Calculated properties

- A15 niobium stannide, -2% uniaxial strain parallel to [111]: r2SCAN meta-GGA (remark: without LO-TO splitting) top optical phonon 209 cm⁻¹
- cubic NiCuTe [F$\bar{4}$3m], -3% (001) biaxial strain: DFT-LDA (remark: without LO-TO splitting) top optical phonon 240 cm⁻¹